{"compound": "HfZnIn", "space_group": "P63/mmc", "method": "r2SCAN-L", "electronic density of states near the Fermi level (within about 0.2 eV) [states/eV per atom]": 0.371}
{"compound": "NiCoAl", "space_group": "Cmcm, no. 63", "method": "HSE06", "electronic density of states near the Fermi level (within about 0.2 eV) [states/eV per atom]": 0.285, "spin polarization near EF [%]": -6.46, "maximum site-projected spin moment [Bohr magnetons]": 1.973}
{"compound": "La2GaAl2Ge", "space_group": "P-6m2, no. 187", "system": "-0.5% equibiaxial strain in (0001)", "method": "HSE06", "electronic density of states near the Fermi level (within about 0.2 eV) [states/eV per atom]": 0.367, "ΔE vs. the undeformed cell [meV/atom]": 0.686, "average in-plane stress (tensile positive) [GPa]": -0.974}
{"compound": "Pt2AgGa", "space_group": "P4/mmm", "method": "r2SCAN", "electronic density of states near the Fermi level (within about 0.2 eV) [states/eV per atom]": 0.218, "Fermi-surface average of vF [10⁵ m/s]": 11.02, "intraband plasma frequency ωp (isotropic average) [eV]": 6.929, "Drude plasma frequency for light polarized in the basal plane [eV]": 6.543, "c-axis Drude plasma frequency [eV]": 7.644, "orientationally averaged ρλ figure of merit [10⁻¹⁶ Ω m²]": 12.20}
{"compound": "RuPdZnGa", "space_group": "Pmmm, no. 47", "method": "PBEsol", "electronic density of states near the Fermi level (within about 0.2 eV) [states/eV per atom]": 0.387, "Fermi-surface average of vF [10⁵ m/s]": 5.035, "Hill shear modulus [GPa]": 84.88, "Young's modulus (Voigt–Reuss–Hill average) [GPa]": 222.7, "intraband plasma frequency ωp (isotropic average) [eV]": 5.060, "orientationally averaged ρλ figure of merit [10⁻¹⁶ Ω m²]": 12.45}
{"compound": "ScAu3Al2", "space_group": "P4/mmm, no. 123", "method": "HSE06", "electronic density of states near the Fermi level (within about 0.2 eV) [states/eV per atom]": 0.277}
{"compound": "CrNi2", "space_group": "P63/mmc, no. 194", "system": "at the lattice parameters of CrRh2", "method": "PBEsol", "electronic density of states near the Fermi level (within about 0.2 eV) [states/eV per atom]": 1.683, "spin polarization near EF [%]": -12.50, "maximum site-projected spin moment [Bohr magnetons]": 0.309}
{"compound": "Hf2NiIr", "space_group": "Fm-3m, no. 225", "method": "HSE06", "electronic density of states near the Fermi level (within about 0.2 eV) [states/eV per atom]": 0.567}
{"compound": "TaGeSi", "space_group": "I4mm, no. 107", "method": "BEEF-vdW", "electronic density of states near the Fermi level (within about 0.2 eV) [states/eV per atom]": 0.283, "Fermi-surface average of vF [10⁵ m/s]": 7.648}
{"compound": "TaW4", "space_group": "I4/mmm", "method": "r2SCAN+SOC", "electronic density of states near the Fermi level (within about 0.2 eV) [states/eV per atom]": 0.321}
{"compound": "CaYIr2Ga", "space_group": "Imm2, no. 44", "method": "OFR2", "electronic density of states near the Fermi level (within about 0.2 eV) [states/eV per atom]": 0.534}
{"compound": "LaCaAuAg", "space_group": "F-43m, no. 216", "method": "LDA", "electronic density of states near the Fermi level (within about 0.2 eV) [states/eV per atom]": 0.704, "Fermi-surface average of vF [10⁵ m/s]": 4.569}
{"compound": "LaNi4Ga", "space_group": "Cmmm, no. 65", "method": "HSE12s+SOC", "electronic density of states near the Fermi level (within about 0.2 eV) [states/eV per atom]": 0.262}
{"compound": "AgCuSi", "space_group": "P-6m2", "method": "r2SCAN-L", "electronic density of states near the Fermi level (within about 0.2 eV) [states/eV per atom]": 0.308, "Fermi-surface average of vF [10⁵ m/s]": 8.020}
{"compound": "Si5C", "space_group": "Imm2, no. 44", "system": "P = 4.5 GPa", "method": "PBEsol", "electronic density of states near the Fermi level (within about 0.2 eV) [states/eV per atom]": 0.094, "intraband plasma frequency ωp (isotropic average) [eV]": 1.970, "orientationally averaged ρλ figure of merit [10⁻¹⁶ Ω m²]": 67.47}
{"compound": "LaCeIr2Ga6", "space_group": "Amm2, no. 38", "system": "-1% equibiaxial strain in (001)", "method": "HSE06", "electronic density of states near the Fermi level (within about 0.2 eV) [states/eV per atom]": 0.600, "ΔE vs. the undeformed cell [meV/atom]": 1.218, "average in-plane stress (tensile positive) [GPa]": -0.995}